Relaxed structures from a DFT study of Te on P's site next to interstitial H in GaP (F-43m)

They can include metastable forms, forms that only their symmetry keeps from distorting, and reference structures, such as a clean host or a free molecule. Many lattices were held, and may come from another functional. Learned potentials proposed many of the starting structures, and made any amorphous part.

A supercell with the defect (108 Ga, 1 H, 107 P and 1 Te atoms), relaxed in r2SCAN:
217
Lattice="0 0 16.3558 0 16.3559 0 -16.3559 0 0" pbc="T T T"
Ga -10.902 0.001 -0.001
Ga -8.181 2.728 -0.001
Ga -2.724 2.741 0.001
Ga -5.454 5.455 -0.001
Ga -13.621 8.176 0
Ga -2.727 8.176 -0.001
Ga -10.902 10.895 0
Ga -5.467 16.354 0.002
P -14.935 12.209 1.285
P -14.964 1.399 1.36
P -9.54 1.366 1.362
P -4.121 1.395 1.353
P -12.253 4.1 1.365
P -6.825 4.098 1.359
P -1.363 4.098 1.362
P -14.99 6.811 1.358
P -9.534 6.807 1.362
P -4.091 6.814 1.362
P -12.242 9.516 1.361
P -6.826 9.527 1.365
P -1.362 9.532 1.364
P -4.125 12.239 1.36
P -9.537 12.264 1.358
P -12.258 14.992 1.364
P -6.824 14.993 1.362
Te -1.269 14.899 1.456
Ga -13.609 0.015 2.719
Ga -8.181 0.005 2.73
Ga -10.896 2.732 2.729
Ga -5.474 2.748 2.731
Ga -0.002 2.739 2.724
Ga -13.626 5.455 2.727
Ga -8.179 5.453 2.728
Ga -2.731 5.456 2.73
Ga -16.35 8.164 2.731
Ga -10.892 8.166 2.724
Ga -5.458 8.17 2.729
Ga -13.61 10.885 2.728
Ga -8.181 10.9 2.727
Ga -2.741 10.884 2.718
Ga -10.89 13.624 2.731
Ga -5.465 13.632 2.724
Ga -2.841 0.115 2.828
Ga -15.876 13.15 3.205
P -12.255 1.373 4.091
P -6.821 1.37 4.092
P -1.365 1.399 4.117
P -14.991 4.092 4.091
P -9.537 4.093 4.092
P -4.096 4.095 4.092
P -12.261 6.811 4.091
P -6.819 6.811 4.092
P -1.368 6.812 4.092
P -14.992 9.514 4.089
P -9.537 9.534 4.091
P -4.098 9.529 4.09
H -14.938 12.213 4.143
P -1.441 12.21 4.146
P -12.24 12.266 4.089
P -6.817 12.265 4.091
P -9.537 14.998 4.092
P -4.125 14.996 4.117
P -14.935 15.071 4.146
Ga -10.902 0 5.461
Ga -5.478 0.008 5.474
Ga -0.007 0.015 5.472
Ga -13.629 2.726 5.453
Ga -8.181 2.731 5.457
Ga -2.734 2.752 5.474
Ga -10.903 5.452 5.454
Ga -5.456 5.455 5.457
Ga 0.001 5.455 5.455
Ga -13.63 8.169 5.451
Ga -8.177 8.177 5.454
Ga -2.726 8.176 5.461
Ga -16.354 10.885 5.471
Ga -10.895 10.904 5.452
Ga -5.452 10.902 5.453
Ga -13.611 13.627 5.471
Ga -8.181 13.629 5.455
Ga -2.741 13.637 5.472
P -14.991 1.373 6.827
P -9.539 1.367 6.818
P -4.093 1.366 6.82
P -12.266 4.089 6.816
P -6.816 4.091 6.818
P -1.361 4.1 6.828
P -14.991 6.811 6.821
P -9.542 6.816 6.816
P -4.093 6.813 6.818
P -12.27 9.544 6.812
P -6.815 9.54 6.816
P -1.365 9.516 6.839
P -14.992 12.266 6.841
P -9.537 12.265 6.821
P -4.098 12.265 6.827
P -12.242 14.995 6.839
P -6.826 14.991 6.828
P -1.361 14.992 6.824
Ga -13.621 0 8.179
Ga -8.183 0.003 8.184
Ga -2.727 0.001 8.18
Ga -16.353 2.732 8.186
Ga -10.903 2.727 8.178
Ga -5.455 2.729 8.182
Ga -13.628 5.451 8.179
Ga -8.18 5.454 8.179
Ga -2.729 5.457 8.184
Ga -10.908 8.182 8.174
Ga -5.453 8.177 8.178
Ga -0.002 8.166 8.19
Ga -13.63 10.904 8.186
Ga -8.177 10.902 8.179
Ga -2.726 10.895 8.179
Ga -16.35 13.624 8.192
Ga -10.892 13.632 8.19
Ga -5.458 13.627 8.185
P -12.264 1.367 9.543
P -6.816 1.365 9.542
P -1.364 1.365 9.541
P -14.99 4.093 9.545
P -9.541 4.09 9.541
P -4.091 4.09 9.542
P -12.265 6.816 9.54
P -6.816 6.815 9.541
P -1.364 6.807 9.548
P -14.991 9.534 9.545
P -9.542 9.539 9.54
P -4.093 9.538 9.543
P -12.26 12.265 9.544
P -6.819 12.264 9.544
P -1.368 12.264 9.544
P -14.99 14.998 9.544
P -9.534 14.994 9.548
P -4.091 14.994 9.541
Ga -16.352 0.005 10.9
Ga -10.898 0.003 10.899
Ga -5.454 0.001 10.901
Ga -13.625 2.731 10.901
Ga -8.178 2.728 10.904
Ga -2.727 2.728 10.901
Ga -16.354 5.453 10.902
Ga -10.903 5.454 10.902
Ga -5.454 5.452 10.904
Ga -13.628 8.177 10.904
Ga -8.18 8.177 10.902
Ga -2.729 8.172 10.899
Ga -10.903 10.902 10.904
Ga -5.456 10.899 10.901
Ga 0.001 10.9 10.901
Ga -13.626 13.629 10.901
Ga -8.179 13.628 10.902
Ga -2.731 13.626 10.9
P -14.99 1.37 12.261
P -9.54 1.365 12.265
P -4.091 1.365 12.264
P -12.264 4.09 12.265
P -6.815 4.089 12.267
P -1.367 4.098 12.257
P -14.99 6.811 12.263
P -9.541 6.815 12.266
P -4.091 6.814 12.265
P -12.265 9.539 12.267
P -6.816 9.538 12.265
P -1.361 9.528 12.255
P -14.991 12.265 12.264
P -9.537 12.264 12.263
P -4.096 12.264 12.261
P -12.253 14.99 12.255
P -6.824 14.997 12.257
P -1.363 14.993 12.257
Ga -13.607 0.008 13.603
Ga -8.181 0.001 13.628
Ga -16.351 2.748 13.608
Ga -10.9 2.729 13.627
Ga -5.453 2.727 13.629
Ga -13.625 5.455 13.625
Ga -8.178 5.452 13.628
Ga -2.727 5.455 13.628
Ga -16.353 8.17 13.623
Ga -10.903 8.177 13.628
Ga -5.455 8.174 13.627
Ga -13.628 10.903 13.63
Ga -8.181 10.899 13.625
Ga -2.734 10.881 13.604
Ga -10.896 13.627 13.623
Ga -5.474 13.625 13.608
Ga -0.002 13.632 13.616
Ga -2.724 16.354 13.614
P -12.261 1.367 14.989
P -6.818 1.365 14.991
P -1.373 1.395 14.961
P -14.99 4.095 14.986
P -9.54 4.09 14.99
P -4.091 4.092 14.991
P -12.264 6.813 14.989
P -6.816 6.814 14.99
P -1.364 6.814 14.99
P -14.991 9.529 14.983
P -9.539 9.538 14.989
P -4.092 9.535 14.989
P -1.366 12.239 14.957
P -12.255 12.265 14.983
P -6.821 12.264 14.986
P -14.964 14.996 14.957
P -9.54 14.994 14.99
P -4.121 15.003 14.961
Ga -16.253 0.115 16.241
Ga -2.841 13.528 16.241
Ga -13.607 2.752 16.348
Ga -5.478 10.881 16.348
Ga -0.007 10.884 16.34
Ga -13.609 13.637 16.34
Ga -16.352 5.456 16.351
Ga -10.898 5.457 16.353
Ga -8.183 8.172 16.353
Ga -8.181 13.626 16.351
